According to DFT-PBEsol, HfZrN$_2$O (#107) (remark: without LO-TO splitting) has a highest Γ-point phonon frequency of 775 cm⁻¹. According to GLLB-SC, InVO$_4$ (indium vanadate) (#63) (-1.5% biaxial strain parallel to (100)) has a calculated E$_g$ (direct) of 4.939 eV.